Task: estimate the r²SCAN result for Mn5CrO8 [C2/m].
Answer: net moment 0.07 μB per atom

Task: estimate the r2SCAN+rVV10 result for a (11$\bar{1}$)-oriented surface of monoclinic Hg$_{8}$In [C2/m].
Answer: work function 4.43 eV

Q: What does r²SCAN give for perovskite-type BPrRh$_{3}$?
A: The shear modulus is 81 GPa and the Young's modulus is 212 GPa.

Q: What does r2SCAN+U+rVV10 give for a (01$\bar{1}$2)-oriented surface of rhombohedral F$_{6}$TiZn [R$\bar{3}$]?
A: The surface energy is 0.46 J/m².

Task: estimate the r2SCAN+rVV10 result for rhombohedral Cd$_{8}$Dy$_{3}$ [R$\bar{3}$m].
Answer: density 9.13 g/cm³, energy above competing phases 14 meV/atom and states at Fermi level 0.27 per eV per atom

Q: What does HSE give for orthorhombic Gd$_{4}$Mo$_{4}$O$_{11}$ [Pbam]?
A: The calculated least direct gap is 0.75 eV.

Q: What does the Bethe-Salpeter equation (on r2SCAN's bands) give for Ca3Al2Si3O12 [Ia-3d]?
A: The binding energy of the lowest singlet exciton by the Bethe-Salpeter equation is 0.831 eV, the height of the lowest singlet exciton above the lowest triplet is 58.6 meV, the best-polarised oscillator strength of the first bright exciton is 0.67 per nm³, the total oscillator strength of the first bright exciton is 0.67 per nm³, the separation of the lowest singlet from the first that isn't dark is 66 meV and the height of the first bright exciton above the lowest singlet is 457 meV.

Task: estimate the r²SCAN result for tetragonal OSn$_{2}$Zr$_{6}$ [P4/mnc].
Answer: shear modulus 26 GPa and Young's modulus 72 GPa

Task: estimate the r2SCAN+U result for the (110) surface of alpha-MnMoO4 [C2/m].
Answer: surface energy 0.26 J/m²

Task: estimate the r2SCAN+rVV10 result for monoclinic LaS$_{6}$Sb$_{3}$ [P2$_{1}$/m].
Answer: shear modulus 18 GPa and Young's modulus 46 GPa

Q: What does r2SCAN+rVV10 give for rhombohedral C$_{3}$Lu$_{2}$N$_{6}$ [R32]?
A: The density is 4.74 g/cm³, the energy above competing phases is 54 meV/atom and the cohesive energy is 6.44 eV/atom.

Q: What does PBEsol, with HSE06's band energies give for HgCd2S3 [Cc]?
A: The ambipolar mobility is 79 cm²/(V s).

Q: What does r²SCAN give for rhombohedral GaNi$_{3}$Sc$_{4}$ [R$\bar{3}$m]?
A: The energy of formation is -0.51 eV per atom.

Q: What does the Bethe-Salpeter equation for an X-ray absorption spectrum (on r2SCAN's bands) give for rhombohedral ClCuO$_{2}$Sr$_{2}$ [R$\bar{3}$m]?
A: The cross-section at the first peak of the O K edge by the Bethe-Salpeter equation is 2.14 Mb.

Q: What does r²SCAN give for rhombohedral AlIr$_{3}$Y$_{2}$ [R$\bar{3}$m]?
A: The net moment is 0.00 μB per atom.

Q: What does r2SCAN+rVV10 give for the (110) surface of Au2TeSe2 [C2/m]?
A: The surface energy is 0.33 J/m².

Q: What does r²SCAN give for Sr6RhPt [P-31c]?
A: The net moment is 0.00 μB per atom.

Task: estimate the Boltzmann equation in r2SCAN+U, with O's mass set to 4 result for monoclinic CoO$_{6}$P$_{2}$ [C2/c] (temperature: 300, mass of: O, mass: 4.0) (remark: without scattering by spins).
Answer: lattice thermal conductivity along b at 300 K by the Boltzmann equation in r2SCAN+U, with one element's mass changed 2.07 W/(m K) and lattice thermal conductivity along c at 300 K by the Boltzmann equation in r2SCAN+U, with one element's mass changed 1.94 W/(m K)

Task: estimate the r²SCAN result for rhombohedral Pt$_{6}$Sr$_{2}$Zn$_{3}$ [R$\bar{3}$c].
Answer: density 12.51 g/cm³, energy above competing phases 169 meV/atom, cohesive energy 4.48 eV/atom and states at Fermi level 0.38 per eV per atom

Q: What does r²SCAN give for a (010)-oriented surface of orthorhombic ScSnTi$_{2}$ [Cmcm]?
A: The work function is 3.26 eV.

Q: What does r²SCAN give for the (110) surface of Cs2AgYBr6 [Fm-3m]?
A: The surface energy is 0.19 J/m².

Task: estimate the r²SCAN result for orthorhombic Fe$_{4}$O$_{5}$ [Cmcm] (remark: the magnetic order is undecided).
Answer: net moment 0.49 μB per atom

Task: estimate the r2SCAN+rVV10 result for rhombohedral In$_{2}$S$_{5}$Zn$_{2}$ [R3m].
Answer: shear modulus 24 GPa and Young's modulus 64 GPa

Task: estimate the r²SCAN result for orthorhombic LiO$_{2}$Tb [Pnma].
Answer: bulk modulus 127 GPa